With DFT-LDA, we obtain for perovskite SrTiO3 with 1 Zn for Ti and 2 La for Sr in 8 formula units (lowest arrangement found, stress-free, space group P1, pseudocubic axes a ≤ b ≤ c, single domain at 0 K and fixed strain) (remark: the same calculation in r2SCAN+rVV10 missed its lab check; the cell is polar, so this may be a frozen ferroelectric's response; omits the quantum motion that keeps real SrTiO3 non-polar) a differential permittivity along b averaged over fields from −1 to +1 MV/cm of 151, a polarisation response to a 1 MV/cm field along b, in the less polarisable sense of 9.80 μC cm⁻², a dielectric energy density at 1 MV/cm applied in the less easily polarised sense of the b axis of 4.22 J/cm³, an induced polarisation along the b axis at 1 MV/cm (softer polarity) of 16.76 μC cm⁻² and a stored energy density U under an electric field of 1 MV/cm in the more polarizable sense along b of 7.59 J/cm³. Calculations on TiO2:Al (rutile, 2 Al_Ti + 1 V_O in 8 f.u.) (lowest arrangement found, (110) film strained 50% of the way to the lattice of IrO2, space group Cm, the ideal rutile cell's axes a ≤ b, single domain at 0 K and fixed strain) with r2SCAN+rVV10 with PBEsol's Born charges and ε∞ (remark: this method missed its lab check; undoped rutile TiO2 comes out much too soft) yield a large-signal εr (E ⊥ film plane, ±1 MV/cm) of 33.1, an induced OOP polarization at 1 MV/cm (dielectrically stiffer sense) of 2.68 μC cm⁻² and an energy stored per unit volume at a through-thickness field of 1 MV/cm of the stiffer polarity of 1.32 J/cm³. With DFT (PBEsol), we obtain for a (111)-oriented rock-salt MgO/BeO superlattice (5/1 cation-layer stacking, stress-free C2/m structure, apc ≤ bpc ≤ cpc, monodomain, fixed strain, T = 0 K) (remark: not checked against measurements; r2SCAN+rVV10 misses the rise in permittivity seen in real (Be,Mg)O films) a finite-field dielectric constant along the stacking direction between ±1 MV/cm of 9.28, a field-induced out-of-plane polarization at 1 MV/cm of 0.73 μC cm⁻² and a volumetric energy density on charging to 1 MV cm⁻¹ perpendicular to the layer planes of 0.37 J/cm³. With DFT (PBEsol), we obtain for rutile TiO2 with 1 La for Ti and 1 interstitial H in 8 formula units (lowest arrangement found, stress-free, space group P1, the ideal rutile cell's axes a ≤ b, single domain at 0 K and fixed strain) (remark: the same calculation in r2SCAN+rVV10 missed its lab check; the rutile cell is partly reconstructed; undoped rutile TiO2 comes out much too soft) a c-axis relative permittivity between −1 and +1 MV/cm of 52.6, a field-induced polarization at 1 MV/cm along c (stiffer field polarity) of 4.38 μC cm⁻², a stored energy density at 1 MV/cm along c (stiffer field polarity) of 2.16 J/cm³, an induced polarization P_ind at E = 1 MV/cm (along c, softer polarity) of 4.75 μC cm⁻² and a c-axis energy storage density (ESD) at 1 MV/cm for the softer polarity of 2.41 J/cm³. With r2SCAN+rVV10 with PBEsol's Born charges and ε∞, we obtain for anatase TiO2:Ba,F (1 Ba replacing Ti, 2 F replacing O, 16-formula-unit cell) (energetically most favorable arrangement found, stress-free cell (P-4m2), referred to ideal anatase axes with a ≤ b, mechanically clamped single-domain response at 0 K) (remark: this method missed its lab check) a differential permittivity along b averaged over fields from −1 to +1 MV/cm of 48.7, a b-axis polarisation at 1 MV/cm relative to zero field of 4.22 μC cm⁻² and a charged energy density for a b-axis field of 1 MV/cm of 2.10 J/cm³. Calculations on perovskite SrHfO3 with 1 Ga for Hf and 1 interstitial H in 8 formula units (lowest arrangement found, stress-free, space group P1, pseudocubic axes a ≤ b ≤ c, single domain at 0 K and fixed strain) with DFT (PBEsol) (remark: not checked against measurements) yield a c-axis relative permittivity between −1 and +1 MV/cm of 31.7, a field-induced polarization at 1 MV/cm along c (stiffer field polarity) of 2.72 μC cm⁻², a stored energy density at 1 MV/cm along c (stiffer field polarity) of 1.36 J/cm³, an induced polarization P_ind at E = 1 MV/cm (along c, softer polarity) of 2.73 μC cm⁻² and a c-axis energy storage density (ESD) at 1 MV/cm for the softer polarity of 1.36 J/cm³. Calculations on SrTiO3 in its perovskite form ((001) film at +2% biaxial strain, space group Ima2, pseudocubic axes a ≤ b, single domain at 0 K and fixed strain) with r2SCAN+rVV10 with PBEsol's Born charges and ε∞ (remark: this method missed its lab check; the cell is polar, so this may be a frozen ferroelectric's response; omits the quantum motion that keeps real SrTiO3 non-polar) yield a large-signal εr (E ⊥ film plane, ±1 MV/cm) of 90.6, an out-of-plane polarization change ΔP⊥ under an applied field of 1 MV/cm of 7.93 μC cm⁻² and an ESD (1 MV/cm, field normal to film) of 3.81 J/cm³. Calculations on rutile TiO2 (film orientation: (001), strain: 25% of full match to SnO2, space group: P42/mnm, axes: ideal rutile cell with a ≤ b, single domain, temperature: 0 K, fixed strain) with DFT-LDA (remark: the same calculation in r2SCAN+rVV10 missed its lab check; undoped rutile TiO2 comes out much too soft) yield a large-signal εr (E ⊥ film plane, ±1 MV/cm) of 325, an out-of-plane polarization change ΔP⊥ under an applied field of 1 MV/cm of 28.70 μC cm⁻² and an ESD (1 MV/cm, field normal to film) of 11.74 J/cm³. With DFT-LDA, we obtain for LaInO3 in its perovskite form (space group Pnma, unstressed, pseudo-cubic axes ordered a ≤ b ≤ c, fixed-strain monodomain response at 0 K) (remark: not checked against measurements) a large-signal permittivity along a over ±1 MV/cm of 28.4, an induced polarization P_ind (1 MV/cm, E ∥ a) of 2.43 μC cm⁻² and a volumetric energy density on charging to 1 MV cm⁻¹ along a of 1.21 J/cm³. With DFT (PBEsol), we obtain for W-substituted TiO2 (rutile phase, 2 W replacing Ti, 1 Ti vacancy, 8 f.u. cell) (lowest arrangement found, stress-free, space group C2/m, the ideal rutile cell's axes a ≤ b, single domain at 0 K and fixed strain) (remark: the same calculation in r2SCAN+rVV10 missed its lab check; undoped rutile TiO2 comes out much too soft) a differential permittivity along b averaged over fields from −1 to +1 MV/cm of 98.3, a b-axis polarisation at 1 MV/cm relative to zero field of 8.62 μC cm⁻² and a charged energy density for a b-axis field of 1 MV/cm of 4.31 J/cm³. With DFT-LDA, we obtain for rutile-type TiO2 with 1 Al on the Ti sublattice and 1 Cl on the O sublattice per 8-formula-unit cell (lowest-energy config. found, zero-stress cell, s.g. Cm, ideal-rutile axes a ≤ b, monodomain, const. strain, 0 K) (remark: the same calculation in r2SCAN+rVV10 missed its lab check; the cell is polar, so this may be a frozen ferroelectric's response; undoped rutile TiO2 comes out much too soft) a c-axis relative permittivity between −1 and +1 MV/cm of 93.2, a field-induced polarization at 1 MV/cm along c (stiffer field polarity) of 7.81 μC cm⁻², a stored energy density at 1 MV/cm along c (stiffer field polarity) of 3.80 J/cm³, an induced polarization P_ind at E = 1 MV/cm (along c, softer polarity) of 8.52 μC cm⁻² and a c-axis energy storage density (ESD) at 1 MV/cm for the softer polarity of 4.24 J/cm³. With r2SCAN+rVV10 with PBEsol's Born charges and ε∞, we obtain for anatase TiO2:Ga,Cl (1 Ga replacing Ti, 1 Cl replacing O, 8-formula-unit cell) (lowest-energy arrangement identified, zero stress, space group P1, ideal anatase setting with a ≤ b, monodomain, clamped (constant-strain) response at 0 K) (remark: this method missed its lab check) a large-signal permittivity along a over ±1 MV/cm of 28.0, a ΔPa at E = 1 MV/cm (stiffer polarity) of 2.38 μC cm⁻², an energy storage density at 1 MV/cm along the a axis, in the stiffer sense of 1.18 J/cm³, an a-axis polarisation induced by a field of 1 MV/cm in the more polarisable sense of 2.40 μC cm⁻² and an ESD at 1 MV/cm along a (softer bias polarity) of 1.20 J/cm³. Calculations on a (111)-oriented SrTiO3/CaZrO3 perovskite superlattice (2 and 2 cation planes in turn, stress-free, space group R3, pseudocubic axes a ≤ b ≤ c, single domain at 0 K and fixed strain) with r2SCAN+rVV10 with PBEsol's Born charges and ε∞ (remark: this method missed its lab check; the cell is polar, so this may be a frozen ferroelectric's response; omits the quantum motion that keeps real SrTiO3 non-polar) yield a finite-field dielectric constant along the stacking direction between ±1 MV/cm of 37.4, a polarization induced by 1 MV/cm (normal to the layers, in the stiffer sense) of 3.08 μC/cm², an energy density stored at 1 MV/cm (normal to the layers, in the stiffer sense) of 1.51 J/cm³, a polarization induced by 1 MV/cm (normal to the layers, in the softer sense) of 3.36 μC/cm² and an energy density stored at 1 MV/cm (normal to the layers, in the softer sense) of 1.70 J/cm³. Calculations on a periodically repeated stack of (001)-oriented TiO2 and GeO2 layers on a common anatase lattice (2 and 2 cation planes in turn, stress-free, space group P21/m, the ideal anatase cell's axes a ≤ b, single domain at 0 K and fixed strain) with DFT-LDA (remark: the same calculation in r2SCAN+rVV10 missed its lab check) yield a finite-field dielectric constant along the stacking direction between ±1 MV/cm of 12.7, a field-induced out-of-plane polarization at 1 MV/cm of 1.04 μC cm⁻² and a volumetric energy density on charging to 1 MV cm⁻¹ perpendicular to the layer planes of 0.52 J/cm³. With DFT (PBEsol), we obtain for Ruddlesden-Popper Sr3Ti2O7 in which potassium occupies 2 of the Sr sites and tantalum occupies 2 of the Ti sites in each 2-formula-unit cell (lowest arrangement found, stress-free, space group C2, the ideal Ruddlesden-Popper cell's axes a ≤ b, single domain at 0 K and fixed strain) (remark: the same calculation in r2SCAN+rVV10 missed its lab check; the cell is polar, so this may be a frozen ferroelectric's response) a large-signal permittivity along a over ±1 MV/cm of 104, an induced polarization P_ind (1 MV/cm, E ∥ a) of 9.10 μC cm⁻² and a volumetric energy density on charging to 1 MV cm⁻¹ along a of 3.89 J/cm³. Calculations on perovskite (SrTiO3)_4 containing 1 substitutional Zr at Ti positions ((001) film, -1% biaxial strain, space group P1, pseudocubic axes with a ≤ b, single domain, T = 0 K, constant strain) with DFT (PBEsol) (remark: the same calculation in r2SCAN+rVV10 missed its lab check; for one orientation of the dopants; the cell is polar, so this may be a frozen ferroelectric's response; its symmetry isn't settled; omits the quantum motion that keeps real SrTiO3 non-polar) yield a large-signal εr (E ⊥ film plane, ±1 MV/cm) of 50.9, an induced OOP polarization at 1 MV/cm (dielectrically stiffer sense) of 4.41 μC cm⁻² and an energy stored per unit volume at a through-thickness field of 1 MV/cm of the stiffer polarity of 2.23 J/cm³.